amorphous In-Ga oxide (In:Ga = 3:1), O atom (neighbours Ga at 1.92 Å (which has 4 O), In at 2.07 Å (5 O), In at 2.24 Å (6 O)), defect-free, quenched sample 3 by LAK ΔSCF on r²SCAN geometries (remark: not checked against measurements; a learned potential made the glass) => O 1s core-level shift (CLS) from the mean O binding energy in the pristine film 0.43 eV
InF3(01-12), ligand transfer F* + SiHCl(CH3)2 → Cl* + SiHF(CH3)2, which hands Cl to a top In atom (originally bonded to 6 F), in-plane supercell area: 1.17 nm2 by transition-state theory on RPBE//r²SCAN+rVV10 (remark: r2SCAN+rVV10 missed its lab check on barriers) => log10 of the rate of passing over the activation barrier in s⁻¹ per available site, gas reactant at 1 Torr, 150 °C -6.3, log10 of the rate of passing over the activation barrier in s⁻¹ per available site, gas reactant at 1 Torr, 250 °C -4.8, log10 of the rate of passing over the activation barrier in s⁻¹ per available site, gas reactant at 1 Torr, 350 °C -3.8
chlorine incorporated in place of oxygen in an amorphous oxide of In, Ga and Zn in the atomic ratio 4:2:3, n-type limit (EF at the CBM), chemical potentials set by ½Cl2 and ½O2, original first shell of the O site: Zn at 2.08 Å, In at 2.11, 2.18 and 2.21 Å by DD-PBE0 (remark: a learned potential made the glass; not checked against measurements; one site in one model) => formation energy in charge state +1 2.66 eV, formation energy in charge state -1 3.72 eV
dissociation step *CH3CH(CH3)NCH(O)CHNCH(CH3)CH3 → *CH3CH(CH3)NCHCHO + *CH3CH(CH3)N on the (111) facet of Ni by optB88-vdW//rev-vdW-DF2 (remark: not checked against measurements) => ΔrE for separately adsorbed species -1.12 eV
C_Ti defect 3.8 Å beneath the Si/Ti-terminated (0001) surface of Ti5Si3, C displaced from the lattice site after relaxation by rev-vdW-DF2 => signed vertical distance of C above the clean slab's top atoms -4.40 Å, off-center displacement of C 1.25 Å, shortest d(C–Si) 1.97 Å, shortest d(C–Ti) 2.07 Å, AIM atomic charge q_C -1.86 e, maximum host-atom displacement 0.30 Å
gas-phase dissociation TaCl2(NMe2)⁺ → TaCl2⁺ + NMe2 by ωB97M-V//ωB97X-D3(BJ) (remark: not checked against measurements) => dissociation energy D_0 5.26 eV
Co(CH3CH(CH2)CH3)(tmeda)Cl adsorbed on Al/Co-terminated CoAl(110), tmeda: tetramethylethylenediamine by rev-vdW-DF2 (remark: this method missed its lab check; a bond is so stretched that an adsorbate may be little more than its pieces) => E_form (ref. Co(s), CH4(g), NH3(g), HCl(g), H2(g)) 6.32 eV
Se at the Sn site of monolayer SnSe in its puckered, phosphorene-type phase (free-standing) by r²SCAN+rVV10 (remark: the same atoms are lower as another defect; one charge is never the lowest in HSE06 (negative U); such values missed their lab check) => charge-state transition level (0/+1) referenced to the VBM -0.09 eV, donor ionization energy (0/+1) 1.48 eV, ε(+1/0) − E_vac -4.74 eV
the reaction cyclo[C(CH2CH2)CHCHCHCH]* + O* → cyclo[C(CHCH2)CHCHCHCH]* + OH* on Mo(110) by RPBE//rev-vdW-DF2 (remark: not checked against measurements) => ΔrE for separately adsorbed species 0.31 eV
amorphous In-Ga-Zn oxide (In:Ga:Zn = 2:2:1), O atom (bonded to 2 In and 1 Ga; 3.82 Å from the defect) at interstitial H (charge +1; as a hydroxyl; nearest metals Ga at 2.4 Å, In at 2.5 Å, Ga at 2.7 Å, Ga at 2.8 Å and In at 3.2 Å) by LAK on r²SCAN geometries (remark: such values missed their lab check; a learned potential made the glass) => electric quadrupole coupling constant C_Q of the O-17 nucleus 4.14 MHz
amorphous oxide with a metal composition of In:Ga:Zn = 2:3:1, O atom (neighbours Ga at 1.92 Å (which has 5 O), In at 2.10 Å (3 O), In at 2.25 Å (5 O); 2.56 Å from the defect) at an O vacancy (charge +1; the missing O was bonded to 3 In; nearest metals In at 1.7 Å, In at 2.2 Å, In at 2.3 Å, Ga at 3.1 Å and Zn at 3.4 Å) by HSE06 on r²SCAN geometries (remark: not checked against measurements; a learned potential made the glass; this form is never the stable one in HSE06) => one-third of the trace of the ¹⁷O hyperfine tensor -74.0 MHz, oxygen-17 principal hyperfine parameter A of smallest magnitude -55.0 MHz, intermediate-magnitude principal value of the ¹⁷O hyperfine tensor -55.0 MHz, largest-magnitude principal value of the ¹⁷O hyperfine tensor -113 MHz
V_N near the Si3N4/Si(001) interface, 3.2 Å into the a-Si3N4 layer from interface 1, bonded to 3 Si, EF at EV(Si), reference: N2 molecules by HSE06 (remark: one site in one model; the defect moves or rebonds away from this site; not checked against measurements) => defect formation energy in charge state -1 3.62 eV
MoONCl2* dissociation to MoOCl2* and N* on β-Mo2N(001) (Mo/N termination) by optB88-vdW//rev-vdW-DF2 (remark: this method puts whole depositions too far uphill) => ΔrE for separately adsorbed species 0.25 eV
bare Ru(0001), reaction Si(nBu)(OH)3 → C4H11O3Si* + H* (by C-H scission; Si(nBu)(OH)3 = butyltrihydroxysilane), 1.01 nm² cell by RPBE//r²SCAN+rVV10 (remark: not checked against measurements) => reaction energy with the products still adsorbed and the surface annealed, referenced to the separated reactants 0.33 eV
clean TiN(100) surface, N atom (bonded to 2 C and Hf, and to Ti of the surface; N-C 1.47 Å, N-Hf 2.16 Å, N-surface Ti 2.29 Å) of intact adsorbed HfCp(NMe2)3, adsorbed at an areal density of 0.86/nm² by RPBE ΔSCF on r²SCAN+rVV10 geometries (remark: its lab check passed, but had no case like this; the hole is probably overscreened in this small cell) => N 1s binding energy (referenced to the Fermi level, calibrated to one measured line) 399.48 eV, N 1s binding energy shift relative to the substrate peak 2.26 eV
adsorbed SiHBr3 on Si-terminated Mo3Si(110) by rev-vdW-DF2 (remark: some starts fell apart, so it may be short-lived) => minimum adsorbate–surface Br–Mo distance 2.93 Å, d_max(Br-Si) within the adsorbate 2.26 Å, length of the Si–H bond in the adsorbed state 1.48 Å
a-InGaZnO4, reaction Ga-O + H2 → Ga-H + H-O of one molecule with one Ga-O bond, at one 1.89 Å bond picked for a low transition state, with the attacked Ga bonded to 5 O, and the leaving O to 2 Ga and 1 Zn at angles of 96° and 149° to the bond, at the transition state by r²SCAN+rVV10 (remark: a learned potential made the glass; other bonds change too; reducing the cations instead may be far more favourable; the attacked bond doesn't fully break) => Bader charge on Ga at the site of attack 1.92 e, QTAIM charge of the leaving O atom -1.21 e, net Bader charge on the reacting molecule's attacking H -0.30 e, Bader charge of the transferred hydrogen 0.27 e
amorphous oxide with a metal composition of In:Ga:Zn = 1:2:1, In atom (bonded to 5 O; 2.66 Å from the defect) at interstitial H (charge -1; as a hydroxyl; nearest metals Ga at 2.5 Å, Ga at 2.6 Å, Ga at 2.6 Å, In at 2.7 Å and Ga at 3.4 Å) by LAK on r²SCAN geometries (remark: such values missed their lab check, which had only other elements; a learned potential made the glass; metals trap two of the electrons, and in HSE06 such forms are almost never as stable as charge +1; includes a lasting rearrangement of the glass; the sign means little, as η is near 1) => ¹¹⁵In NMR quadrupolar coupling parameter C_Q -140 MHz
amorphous oxide with a metal composition of In:Ga:Zn = 1:1:2, O atom (bonded to 2 In, 1 Ga and 1 Zn; 2.45 Å from the defect) at an O vacancy holding one H (charge +1; as H on metal; the missing O was bonded to 1 In, 1 Ga and 2 Zn; nearest metals Zn at 1.6 Å, In at 2.0 Å, Ga at 2.5 Å, Zn at 3.1 Å and Zn at 3.3 Å) by r²SCAN (remark: not checked against measurements; a learned potential made the glass; includes a lasting rearrangement of the glass; without the cell's charged background, about 0.2 eV higher per unit of positive charge; with the core hole its sign may differ) => ΔEB(O 1s, initial state) with respect to the pristine-film O average -0.15 eV, O 1s binding energy shift without final-state effects, relative to the same atom in the absence of the defect 0.07 eV
amorphous Al2O3 bearing 7.2 OH groups per square nanometer, surface Al atom (bonded to 5 O, and to Cl of the adsorbate; 2.0 Å below the adsorbate-free surface's top heavy atom) beside the adsorbed product of the step O-H* + HfCl4 → O-HfCl3* + HCl, adsorbed at an areal density of 0.90/nm² by r²SCAN+rVV10 (remark: one small patch, and a learned potential made the glass; the surface is metastable, as it has a lower form; the product may have lower forms) => shortest Al–O bond 1.86 Å, longest Al–O bond length 2.06 Å, length of the Al-Cl bond to the adsorbed species 2.36 Å
alpha-quartz silica, nearest-neighbor P_Si–Ga_Si pair, charge -1, spin 1/2, about C1 symmetry, nucleus: Si with 4 O at 1.61 to 1.62 Å, 3.03 Å from the atom with the most spin by r²SCAN on HSE06 geometries (remark: this charge is never the stable one) => net unpaired spin inside the atomic Voronoi polyhedron 0.004 electrons
TiN(111)/Hf0.5Zr0.5O2 (orthorhombic)/TiN(111) + 5.6 O/nm², O atom (bonded to 2 Zr at 2.05 to 2.10 Å and 1 Hf at 2.10 Å; 2.9 Å from the defect's centre; 3.6 Å into the orthorhombic Hf0.5Zr0.5O2 from the electrode's outer plane that the polarization points away from) at an O vacancy (1.3 Å outside the electrode's outer plane that the polarization points away from) in a stack by r²SCAN ΔSCF (remark: atoms' shifts narrowly missed their lab check; one small model of the interface; the oxide has a head-to-head domain wall; the oxide's binding energies are probably too high) => O 1s binding energy relative to the Fermi level, calibrated to one measured line 531.29 eV
O-site vacancy in 5:1 In:Zn amorphous oxide (cation atomic ratio), 174-atom supercell, sample 6 by r²SCAN (remark: a learned potential made the glass; not checked against measurements) => Em (long-range, from the deepest site), q = +2 1.24 eV
gaseous MoF2Cl2⁻, quartet, anion of: dichlorodifluoromolybdenum by r²SCAN-D4//ωB97X-D3(BJ) (remark: the doublet is spin-contaminated, so the true gap may differ much) => change in electronic energy from quartet to doublet 0.52 eV
c-boron arsenide, N_i defect by HSE06 => shortest N–B bond length, q = +1 1.38 Å, shortest N–B bond length, q = 0 1.39 Å, shortest N–B bond length, q = -1 1.38 Å
H_i in a-In-Ga-O (In:Ga = 1:2), charge state -1, OH group bound to Ga (1.92 Å) and In (2.27 Å) through O, H···O distance to the next O 1.74 Å by r²SCAN (remark: a learned potential made the glass; this method's wavenumbers just missed their lab check) => harmonic O–H bond-stretching wavenumber 3431 cm⁻¹, R_O-H 0.978 Å, QTAIM charge of H 0.60 e
amorphous In-Ga-Zn oxide (In:Ga:Zn = 2:1:2), O atom (bonded to 1 Ga and 3 Zn; 2.97 Å from the defect) at an O vacancy (charge 0; the missing O was bonded to 2 In and 2 Zn; nearest metals Zn at 1.6 Å, Zn at 1.7 Å, In at 1.9 Å, In at 2.6 Å and Ga at 3.4 Å) by r²SCAN (remark: not checked against measurements; a learned potential made the glass; with the core hole its sign may differ) => ΔEB(O 1s, initial state) with respect to the pristine-film O average 0.44 eV, O 1s binding energy shift without final-state effects, relative to the same atom in the absence of the defect -0.15 eV
gas-phase bond fission of MnH(CO)3 yielding Mn(CO)3 + H by PBE0-D3(BJ)//ωB97X-D3(BJ) (remark: not checked against measurements; a ground state's spin is unsure) => bond cleavage energy at 0 K 2.39 eV
(111)-oriented silicon in which every top surface atom carries one H atom, etch step (*Si)3Si• + SF4(g) → (*Si)3SiF + SF3(g) (the dangling bond taking F from SF4), lateral cell size: 1.15 nm² by HSE06-D3(BJ)//r²SCAN+rVV10 with a ωB97M-V cluster correction (remark: r2SCAN+rVV10 missed its lab check on barriers; semilocal DFT tends to lower or remove radicals' barriers) => activation barrier relative to the adsorbed reactants 0.47 eV, TS energy relative to isolated reactants 0.18 eV, effective activation energy Ea,eff (largest rise from any state to any subsequent state, desorption included) 0.47 eV
hydroxylated (-111) surface of monoclinic HfO2 with 2.3 terminal OH/nm² and 2.3 bridging OH/nm², band of the C-O stretch of CO bonded to Mo (the higher in wavenumber of 2 such; one mode per cell) at the reacting site after the step Mo(CO)6 → Mo(CO)5* + CO, slab model with a cell area of 1.3 nm² by PBEsol (remark: not checked against measurements; the product may have lower forms; rough, from few k-points) => in-plane infrared intensity Ix + Iy per cell 97 km/mol
reaction of adsorbed AlCl with adsorbed H to form adsorbed Al and adsorbed HCl on Al-terminated RuAl(100) by rev-vdW-DF2 (remark: this method missed its lab check; the path may rise further; only an estimate, as no saddle converged; the top lies below the separated reactants or products) => barrier height from the separately adsorbed reactants 1.13 eV
P21/c Hf0.5Zr0.5O2 with 6.25% of the cations replaced by Ce, σ = 0, single SQS configuration, Hf15Zr15Ce2O64 by PBEsol => min(apc, bpc, cpc) 5.142 Å, intermediate-length cell edge in the pseudocubic setting 5.213 Å, longest edge of the pseudocubic cell 5.309 Å